Relaxed structures from a DFT study of atomic Al adsorbed on Al/Rh-terminated RhAl(110) precovered with 7.9 P per nm²

They can include metastable forms and reference structures, such as a clean host or a free molecule. Learned potentials proposed many of the starting structures, and made any amorphous part.

A slab (Al32P8Rh32), relaxed in rev-vdW-DF2 with the first 32 atoms held:
72
Lattice="10.3569 0 0 -3.4523 9.7646 0 0 0 22.5" pbc="T T F"
Rh 0.863 1.221 6
Al 3.452 1.221 6
Rh 6.042 1.221 6
Al 8.631 1.221 6
Al 0 3.662 6
Rh 2.589 3.662 6
Al 5.178 3.662 6
Rh 7.768 3.662 6
Rh -0.863 6.103 6
Al 1.726 6.103 6
Rh 4.315 6.103 6
Al 6.905 6.103 6
Al -1.726 8.544 6
Rh 0.863 8.544 6
Al 3.452 8.544 6
Rh 6.042 8.544 6
Al 0 0 8.114
Rh 2.589 0 8.114
Al 5.178 0 8.114
Rh 7.768 0 8.114
Rh -0.863 2.441 8.114
Al 1.726 2.441 8.114
Rh 4.315 2.441 8.114
Al 6.905 2.441 8.114
Al -1.726 4.882 8.114
Rh 0.863 4.882 8.114
Al 3.452 4.882 8.114
Rh 6.042 4.882 8.114
Rh -2.589 7.324 8.114
Al 0 7.324 8.114
Rh 2.589 7.324 8.114
Al 5.179 7.324 8.114
Rh 0.863 1.211 10.21
Al 3.467 1.22 10.24
Rh 6.04 1.211 10.211
Al 8.645 1.221 10.24
Rh 2.561 3.676 10.203
Al 5.136 3.679 10.25
Rh 7.739 3.676 10.203
Rh -0.873 6.103 10.217
Al 1.705 6.1 10.239
Rh 4.306 6.104 10.217
Al 6.883 6.1 10.24
Al -1.687 8.546 10.245
Rh 0.887 8.542 10.235
Al 3.492 8.546 10.245
Rh 6.066 8.542 10.236
Al -0.043 3.679 10.25
Al 1.689 2.447 12.158
Al 6.866 2.446 12.157
Rh -2.487 7.353 12.333
Rh 2.691 7.353 12.332
Al 0.026 0.011 12.381
Al 5.205 0.012 12.381
Rh 4.29 2.431 12.437
Rh 9.47 2.43 12.435
Al 3.256 4.819 12.364
Al 8.434 4.818 12.364
Rh 0.696 4.899 12.398
Rh 5.875 4.898 12.398
Al 0.191 7.407 12.377
Al 5.369 7.407 12.378
Rh 2.634 0.018 12.477
Rh 7.813 0.018 12.478
P 2.74 1.823 14.221
P 7.921 1.821 14.22
P 0.747 3.192 14.198
P 5.924 3.193 14.196
P -0.904 6.181 14.151
P 4.27 6.183 14.152
P -1.487 8.353 14.284
P 3.687 8.355 14.284

A slab (Al32P8Rh32), relaxed in rev-vdW-DF2 with the first 32 atoms held:
72
Lattice="10.3569 0 0 -3.4523 9.7646 0 0 0 22.5" pbc="T T F"
Rh 0.863 1.221 6
Al 3.452 1.221 6
Rh 6.042 1.221 6
Al 8.631 1.221 6
Al 0 3.662 6
Rh 2.589 3.662 6
Al 5.178 3.662 6
Rh 7.768 3.662 6
Rh -0.863 6.103 6
Al 1.726 6.103 6
Rh 4.315 6.103 6
Al 6.905 6.103 6
Al -1.726 8.544 6
Rh 0.863 8.544 6
Al 3.452 8.544 6
Rh 6.042 8.544 6
Al 0 0 8.114
Rh 2.589 0 8.114
Al 5.178 0 8.114
Rh 7.768 0 8.114
Rh -0.863 2.441 8.114
Al 1.726 2.441 8.114
Rh 4.315 2.441 8.114
Al 6.905 2.441 8.114
Al -1.726 4.882 8.114
Rh 0.863 4.882 8.114
Al 3.452 4.882 8.114
Rh 6.042 4.882 8.114
Rh -2.589 7.324 8.114
Al 0 7.324 8.114
Rh 2.589 7.324 8.114
Al 5.179 7.324 8.114
Rh 0.863 1.221 10.184
Rh 6.04 1.22 10.225
Al 8.621 1.224 10.239
Rh 2.589 3.661 10.184
Al 5.188 3.658 10.239
Rh 7.769 3.662 10.225
Rh -0.863 6.101 10.225
Al 1.72 6.111 10.238
Rh 4.318 6.107 10.183
Al 6.917 6.094 10.249
Al -1.72 8.536 10.239
Rh 0.863 8.546 10.225
Rh 6.038 8.54 10.183
Al 3.439 8.553 10.249
Al 3.458 1.217 10.254
Al -0.006 3.666 10.253
Al 0.01 0.014 12.249
Al 3.442 4.867 12.249
Rh 7.776 0.052 12.345
Al 1.726 2.441 12.322
Rh 4.336 2.429 12.33
Rh 9.473 2.453 12.33
Rh 6.032 4.83 12.346
Rh 0.844 4.898 12.33
Rh -2.544 7.349 12.345
Rh 2.544 7.297 12.345
Al 5.178 7.323 12.258
Rh -0.845 9.749 12.33
Al 5.176 0.002 12.443
Al 6.905 2.441 12.441
Al -1.724 4.881 12.443
Al 0 7.323 12.439
P 4.866 4.893 14.388
P 2.992 6.22 14.388
P 7.364 8.425 14.389
P 5.489 9.752 14.389
P 1.786 0.473 14.535
P -0.148 1.843 14.535
P 3.598 3.038 14.536
P 1.664 4.407 14.535

A slab (Al32P8Rh32), relaxed in rev-vdW-DF2 with the first 32 atoms held:
72
Lattice="10.3569 0 0 -3.4523 9.7646 0 0 0 22.5" pbc="T T F"
Rh 0.863 1.221 6
Al 3.452 1.221 6
Rh 6.042 1.221 6
Al 8.631 1.221 6
Al 0 3.662 6
Rh 2.589 3.662 6
Al 5.178 3.662 6
Rh 7.768 3.662 6
Rh -0.863 6.103 6
Al 1.726 6.103 6
Rh 4.315 6.103 6
Al 6.905 6.103 6
Al -1.726 8.544 6
Rh 0.863 8.544 6
Al 3.452 8.544 6
Rh 6.042 8.544 6
Al 0 0 8.114
Rh 2.589 0 8.114
Al 5.178 0 8.114
Rh 7.768 0 8.114
Rh -0.863 2.441 8.114
Al 1.726 2.441 8.114
Rh 4.315 2.441 8.114
Al 6.905 2.441 8.114
Al -1.726 4.882 8.114
Rh 0.863 4.882 8.114
Al 3.452 4.882 8.114
Rh 6.042 4.882 8.114
Rh -2.589 7.324 8.114
Al 0 7.324 8.114
Rh 2.589 7.324 8.114
Al 5.179 7.324 8.114
Rh 0.837 1.233 10.232
Al 3.444 1.224 10.221
Rh 6.053 1.202 10.223
Al 0.008 3.67 10.221
Rh 2.591 3.651 10.204
Rh 7.769 3.659 10.217
Rh -0.871 6.12 10.185
Al 1.763 6.097 10.217
Rh 4.346 6.064 10.214
Al -1.741 8.546 10.248
Rh 0.882 8.549 10.218
Al 3.446 8.524 10.246
Rh 6.043 8.546 10.217
Al 8.613 1.218 10.251
Al 5.2 3.651 10.257
Al 6.94 6.089 10.28
Al 5.218 7.287 12.162
Al 0.014 7.354 12.206
Rh 2.559 0.079 12.3
Rh 4.244 2.366 12.308
Rh 9.428 2.42 12.345
Al -1.556 4.936 12.327
Rh 0.985 4.916 12.275
Al 6.729 2.352 12.376
Al 1.578 2.5 12.435
Al 3.555 4.81 12.404
Rh 6.18 4.865 12.441
Rh 2.638 7.248 12.424
Al 1.789 9.712 12.425
Al -3.429 9.761 12.384
Rh -2.538 7.339 12.5
Rh 4.331 9.745 12.475
P 7.84 3.566 14.151
P 1.074 6.339 14.188
P 6.128 6.596 14.228
P 4.163 7.94 14.221
P 8.426 1.399 14.281
P 2.987 1.726 14.271
P 0.331 9.451 14.366
P -0.934 7.536 14.478

A slab (Al33P8Rh32), relaxed in rev-vdW-DF2 with the first 32 atoms held:
73
Lattice="10.3569 0 0 -3.4523 9.7646 0 0 0 22.5" pbc="T T F"
Rh 0.863 1.221 6
Al 3.452 1.221 6
Rh 6.042 1.221 6
Al 8.631 1.221 6
Al 0 3.662 6
Rh 2.589 3.662 6
Al 5.178 3.662 6
Rh 7.768 3.662 6
Rh -0.863 6.103 6
Al 1.726 6.103 6
Rh 4.315 6.103 6
Al 6.905 6.103 6
Al -1.726 8.544 6
Rh 0.863 8.544 6
Al 3.452 8.544 6
Rh 6.042 8.544 6
Al 0 0 8.114
Rh 2.589 0 8.114
Al 5.178 0 8.114
Rh 7.768 0 8.114
Rh -0.863 2.441 8.114
Al 1.726 2.441 8.114
Rh 4.315 2.441 8.114
Al 6.905 2.441 8.114
Al -1.726 4.882 8.114
Rh 0.863 4.882 8.114
Al 3.452 4.882 8.114
Rh 6.042 4.882 8.114
Rh -2.589 7.324 8.114
Al 0 7.324 8.114
Rh 2.589 7.324 8.114
Al 5.179 7.324 8.114
Rh 0.858 1.226 10.174
Rh 6.04 1.213 10.243
Al 8.627 1.233 10.238
Rh 2.583 3.665 10.174
Al 5.185 3.655 10.235
Rh 7.768 3.663 10.228
Rh -0.864 6.102 10.227
Al 1.714 6.102 10.237
Rh 4.317 6.096 10.177
Al 6.916 6.095 10.246
Al -1.717 8.54 10.235
Rh 0.869 8.548 10.243
Al 3.447 8.548 10.243
Rh 6.048 8.545 10.177
Al 3.46 1.215 10.253
Al -0.013 3.671 10.267
Al 0.008 0.002 12.263
Al 1.715 2.449 12.254
Rh 4.342 2.484 12.329
Al 3.453 4.874 12.263
Rh 6.059 4.861 12.338
Rh -2.563 7.314 12.338
Rh 2.6 7.313 12.32
Al 5.205 7.305 12.265
Rh -0.894 9.725 12.329
Rh 4.328 9.758 12.32
Al 6.898 2.436 12.428
Rh 9.441 2.41 12.37
Rh 0.875 4.942 12.369
Al 0.002 7.331 12.429
Al 5.138 0.028 12.512
Al -1.719 4.877 12.463
P 1.465 0.118 14.439
P 3.828 3.459 14.439
P -0.46 1.447 14.483
P 1.933 4.83 14.483
P 5.232 5.209 14.546
P 3.337 6.584 14.483
P 7.19 7.975 14.546
P 5.26 9.303 14.483
Al 2.828 8.984 14.848

A slab (Al33P8Rh32), relaxed in rev-vdW-DF2 with the first 32 atoms held:
73
Lattice="10.3569 0 0 -3.4523 9.7646 0 0 0 22.5" pbc="T T F"
Rh 0.863 1.221 6
Al 3.452 1.221 6
Rh 6.042 1.221 6
Al 8.631 1.221 6
Al 0 3.662 6
Rh 2.589 3.662 6
Al 5.178 3.662 6
Rh 7.768 3.662 6
Rh -0.863 6.103 6
Al 1.726 6.103 6
Rh 4.315 6.103 6
Al 6.905 6.103 6
Al -1.726 8.544 6
Rh 0.863 8.544 6
Al 3.452 8.544 6
Rh 6.042 8.544 6
Al 0 0 8.114
Rh 2.589 0 8.114
Al 5.178 0 8.114
Rh 7.768 0 8.114
Rh -0.863 2.441 8.114
Al 1.726 2.441 8.114
Rh 4.315 2.441 8.114
Al 6.905 2.441 8.114
Al -1.726 4.882 8.114
Rh 0.863 4.882 8.114
Al 3.452 4.882 8.114
Rh 6.042 4.882 8.114
Rh -2.589 7.324 8.114
Al 0 7.324 8.114
Rh 2.589 7.324 8.114
Al 5.179 7.324 8.114
Rh 0.863 1.221 10.178
Al 3.457 1.217 10.249
Rh 6.043 1.216 10.218
Al 8.627 1.226 10.236
Al -0.005 3.665 10.249
Rh 2.589 3.661 10.178
Al 5.183 3.656 10.237
Rh 7.766 3.667 10.218
Rh -0.868 6.103 10.219
Al 1.72 6.105 10.237
Rh 4.316 6.103 10.191
Al -1.72 8.542 10.237
Rh 0.868 8.544 10.219
Rh 6.041 8.544 10.191
Al 6.907 6.101 10.254
Al 3.45 8.546 10.254
Al 0.019 0.026 12.286
Rh 7.762 0.043 12.331
Al 1.726 2.441 12.318
Rh 4.35 2.435 12.314
Rh 9.459 2.448 12.314
Rh 6.047 4.839 12.331
Rh 0.846 4.913 12.314
Al 3.434 4.856 12.286
Rh -2.547 7.333 12.331
Rh 2.547 7.314 12.331
Al 5.179 7.324 12.339
Rh -0.846 9.734 12.314
Al 6.905 2.441 12.436
Al -1.728 4.883 12.447
Al 0 7.324 12.437
Al 1.728 9.764 12.447
P 5.054 5.057 14.449
P 3.084 6.452 14.449
P 7.274 8.196 14.449
P 5.302 9.589 14.449
P 1.67 0.356 14.482
P -0.222 1.693 14.482
P 3.674 3.19 14.482
P 1.783 4.528 14.482
Al 5.179 7.323 15.574

A slab (Al32P8Rh32), relaxed in rev-vdW-DF2 with the first 32 atoms held:
72
Lattice="10.3569 0 0 -3.4523 9.7646 0 0 0 22.5" pbc="T T F"
Rh 0.863 1.221 6
Al 3.452 1.221 6
Rh 6.042 1.221 6
Al 8.631 1.221 6
Al 0 3.662 6
Rh 2.589 3.662 6
Al 5.178 3.662 6
Rh 7.768 3.662 6
Rh -0.863 6.103 6
Al 1.726 6.103 6
Rh 4.315 6.103 6
Al 6.905 6.103 6
Al -1.726 8.544 6
Rh 0.863 8.544 6
Al 3.452 8.544 6
Rh 6.042 8.544 6
Al 0 0 8.114
Rh 2.589 0 8.114
Al 5.178 0 8.114
Rh 7.768 0 8.114
Rh -0.863 2.441 8.114
Al 1.726 2.441 8.114
Rh 4.315 2.441 8.114
Al 6.905 2.441 8.114
Al -1.726 4.882 8.114
Rh 0.863 4.882 8.114
Al 3.452 4.882 8.114
Rh 6.042 4.882 8.114
Rh -2.589 7.324 8.114
Al 0 7.324 8.114
Rh 2.589 7.324 8.114
Al 5.179 7.324 8.114
Rh 0.866 1.225 10.183
Al 3.465 1.212 10.249
Rh 6.042 1.219 10.225
Al 8.624 1.228 10.239
Al -0.013 3.671 10.249
Rh 2.586 3.658 10.183
Al 5.185 3.654 10.239
Rh 7.767 3.663 10.225
Rh -0.865 6.103 10.225
Al 1.717 6.106 10.239
Rh 4.316 6.103 10.184
Al -1.716 8.541 10.239
Rh 0.865 8.545 10.225
Rh 6.042 8.544 10.184
Al 6.91 6.099 10.253
Al 3.447 8.548 10.253
Al 3.462 4.896 12.25
Al 6.894 9.751 12.25
Rh 7.749 0.016 12.33
Al 1.726 2.441 12.259
Rh 9.448 2.415 12.345
Rh 4.361 2.467 12.345
Rh 0.872 4.934 12.345
Rh 6.06 4.866 12.33
Rh -2.568 7.311 12.33
Rh 2.568 7.335 12.33
Al 5.178 7.324 12.322
Rh -0.873 9.713 12.345
Al 5.178 0 12.443
Al 6.905 2.441 12.44
Al -1.726 4.882 12.443
Al 0 7.324 12.44
P 1.415 0.012 14.389
P -0.461 1.338 14.389
P 3.912 3.543 14.389
P 2.036 4.867 14.39
P 5.238 5.356 14.534
P 3.302 6.723 14.534
P 7.053 7.921 14.534
P 5.117 9.289 14.534
